{"formula": "hexagonal Ru", "sg": "P6_3/mmc", "case": "(20-21) surface, vicinal, unreconstructed, terrace plane: (10-10), terrace termination: short d_12, edge termination: 2nd lowest PBEsol energy, min. CN: 6 (Ru)", "xc": "DFT-PBEsol", "remark": "not checked against measurements", "γ_surf [J/m2]": 3.81}
{"formula": "diamond cubic Si", "sg": "Fd-3m", "case": "interstitial H next to interstitial N, in its lowest form at each charge", "xc": "hybrid DFT (HSE06)", "relaxation volume in charge state 0 [Å3]": 13.8, "min. slope of formation energy vs. (001) biaxial tensile strain across orientational variants of the defect, charge 0 [meV/%]": -110, "max. slope of formation energy vs. (001) biaxial tensile strain across orientational variants of the defect, charge 0 [meV/%]": -105, "rate of change of the formation energy with uniaxial-stress tensile strain along [110], q = 0, lowest value over orientations [meV/%]": -113, "dE_f/dε for uniaxial stress ∥ [110] (ε > 0 in tension, q = 0, max. over orientations) [meV/%]": 11}
{"formula": "surface step COH* ⟶ OH* + C* on the silicon-terminated (112) facet of tetragonal MoSi2", "xc": "harmonic transition-state theory on rev-vdW-DF2", "remark": "this method missed its lab check on barriers", "log10 of the rate constant of the forward reaction in s⁻¹ at 200 °C": 1.6, "log10 of the rate constant of the forward reaction in s⁻¹ at 300 °C": 3.6, "log10 of the rate constant of the forward reaction in s⁻¹ at 400 °C": 4.9}
{"formula": "gaseous GaH3⁻", "case": "doublet, anion of: gallium trihydride", "xc": "ωB97X-D3(BJ)", "Hirshfeld charge of the gallium atom [e]": -0.32, "Hirshfeld net atomic charge on each hydrogen [e]": -0.23, "Hirshfeld atomic spin population of gallium": 0.86, "per-atom H Hirshfeld spin population": 0.05}
{"formula": "chlorine incorporated in place of oxygen in an amorphous In-Zn-O network (In-to-Zn ratio of 1 to 3)", "case": "at the oxygen position bound to zinc at 1.98, 2.03 and 2.04 Å and to indium at 2.06 Å before defect formation", "xc": "DFT (r2SCAN)", "remark": "a learned potential made the glass; not checked against measurements; one site in one model", "reaction energy for filling the oxygen vacancy with ½Cl2 (charge state 0 → +1, Fermi level at the CBM, negative if favorable) [eV]": -1.87, "reaction energy for filling the oxygen vacancy with ½Cl2 (charge state +2 → +1, Fermi level at the CBM, negative if favorable) [eV]": -0.82}
{"formula": "the gas-phase dissociative electron attachment e⁻ + Hmmp → (CH3)2COH⁻ + CH2OMe", "case": "parent molecule: 1-methoxy-2-methyl-2-propanol", "xc": "B2GP-PLYP-D3(BJ)//ωB97X-D3(BJ)", "remark": "not checked against measurements", "thermochemical threshold at 0 K [eV]": 3.54}
{"formula": "gaseous SnMe2F⁻", "case": "singlet, anion of: fluorodimethyltin", "xc": "ωB97X-D3(BJ)", "tin–carbon distance (centre to ligand) [angstrom]": 2.219, "internuclear separation R(Sn–F) [angstrom]": 2.042, "carbon–tin–carbon angle [degrees]": 92, "bond angle ∠(C–Sn–F) [degrees]": 93}
{"formula": "amorphous 4:2:3 indium-gallium-zinc oxide", "case": "O atom (bonded to 3 In; 2.77 Å from the defect) at an O vacancy holding two H (charge +2; as one H on metal and a hydroxyl; the missing O was bonded to 3 In; nearest metals In at 2.1 Å, In at 2.5 Å, Zn at 2.8 Å, In at 2.9 Å and Zn at 3.4 Å)", "xc": "DFT (r2SCAN)", "remark": "such values missed their lab check; a learned potential made the glass", "oxygen-17 quadrupolar coupling C_Q [MHz]": 5.66, "EFG asymmetry parameter η": 0.73}
{"formula": "orthorhombic TiSi2", "sg": "Fddd", "case": "random substitution of silicon by germanium, defect-to-lattice-site ratio 11.9:100, corresponding to 18% of the silicon positions", "xc": "DFT-PBEsol", "g(E_F), electronic density of states per atom at the Fermi level [states/(eV atom)]": 0.39}
{"formula": "α-cristobalite SiO2(101) with 4.9 single silanols per nm², then modified (added HCl: 3.7 per nm²)", "case": "recoil ejection of HCl from the surface, kick along the outward normal to the group HCl as a whole, which has no covalent bonds to the surface and whose Cl is outermost, 1.63 nm² cell at 0 K", "xc": "r2SCAN molecular dynamics", "remark": "not checked against measurements", "estimated residual outward kinetic energy of HCl after escape, for a recoil energy of 0.7592 eV [eV]": 0.04, "estimated residual outward kinetic energy of HCl after escape, for a recoil energy of 0.8262 eV [eV]": 0.13, "estimated residual outward kinetic energy of HCl after escape, for a recoil energy of 1.377 eV [eV]": 0.72}
{"formula": "gaseous GeCl3(OPh)", "case": "name: trichloro(phenoxy)germane", "xc": "ωB97M-V//ωB97X-D3(BJ)", "weight of C-centered 2p orbitals in the vertical-ionization hole orbital [%]": 85, "weight of O-centered 2p orbitals in the vertical-ionization hole orbital [%]": 10, "√⟨r²⟩ of the orbital emptied upon vertical ionization [angstrom]": 1.9}
{"formula": "clean NiSi(010) (Pnma setting, b the shortest axis)", "case": "surface Ni atom (bonded to 4 Si, and to F of the adsorbate; 0.1 Å above the adsorbate-free surface's top heavy atom) beside intact adsorbed MoF6, coverage 0.89 × 10¹⁴ cm⁻²", "xc": "PBEsol ΔSCF on r2SCAN+rVV10 geometries", "remark": "its lab check passed, but had no case like this; the thin slab distorts; the surface is metastable, as it has a lower form; partly dissociated, with a bond stretched by over 18%; its calibration, in a metal, may not carry over; at best metastable, as a reacted form is lower", "Ni 2p3/2 core-level binding energy relative to E_F (calibrated against one experimental peak) [eV]": 852.73}
{"formula": "amorphous gallium-zinc oxide (1:5 Ga:Zn)", "case": "O atom (bonded to 4 Zn; 3.30 Å from the defect) at an O vacancy (charge 0; the missing O was bonded to 4 Zn; nearest metals Zn at 1.5 Å, Zn at 1.6 Å, Zn at 2.3 Å, Zn at 2.4 Å and Zn at 3.6 Å)", "xc": "LAK on r2SCAN geometries", "remark": "such values missed their lab check; a learned potential made the glass", "oxygen-17 quadrupolar coupling C_Q [MHz]": -2.27}
{"formula": "gas-phase dissociative ionization e⁻ + GeCl3(acac) → GeCl3⁺ + acac + 2 e⁻", "case": "acac: acetylacetonato", "xc": "ωB97M-V//ωB97X-D3(BJ)", "remark": "not checked against measurements", "thermochemical threshold at 0 K [eV]": 11.46}
{"formula": "gaseous GeMe(OH)2", "case": "name: dihydroxo(methyl)germanium", "xc": "ωB97M-V//ωB97X-D3(BJ)", "weight of Ge-centered 4p orbitals in the vertical-ionization hole orbital [%]": 36, "weight of O-centered 2p orbitals in the vertical-ionization hole orbital [%]": 22, "weight of Ge-centered 4s orbitals in the vertical-ionization hole orbital [%]": 20, "weight of C-centered 2p orbitals in the vertical-ionization hole orbital [%]": 11, "fraction of the vertically ionized orbital outside the occupied free-atom shells [%]": 6, "√⟨r²⟩ of the orbital emptied upon vertical ionization [angstrom]": 1.8}
{"formula": "HfB12", "sg": "Fm-3m", "case": "r2SCAN structure", "xc": "r2SCAN + spin-orbit coupling", "product of bulk resistivity and electron mean free path, ρ₀λ, for constant mean free path [×10⁻¹⁶ Ω m²]": 13.0}